formula	symmetry	system	method	remark	result
Sc3InB	Pm-3m	on the lattice of Sc3InN	LDA	-	density of states within about 0.2 eV of the Fermi level 0.900 states/eV per atom
rock-salt LaSb	Fm-3m	biaxially strained by -1% in the (001) plane	r2SCAN	doubtful	density of states within about 0.2 eV of the Fermi level 0.078 states/eV per atom
TiZrVC2	R3m	-	PBEsol	-	density of states within about 0.2 eV of the Fermi level 0.622 states/eV per atom; shear modulus (Hill average) 71.17 GPa; Young's modulus (Hill average) 186.8 GPa; elastic constant C11 358.6 GPa; elastic constant C12 61.23 GPa; elastic constant C13 87.35 GPa
hexagonal ScAuGe	P6_3mc	-	r2SCAN	doubtful	density of states within about 0.2 eV of the Fermi level 0.135 states/eV per atom